First-principles data

Calculations on HfZrWMo3 (R3m) (+1.5% biaxial strain in the (0001) plane) with GGA-PBEsol yield a strain normal to the (0001) plane of -1.489 %.
With WC, we obtain for BaCaMn$_2$O$_6$ (P4/mmm) (remark: not the ground state) a net moment of 0.60 μB per atom.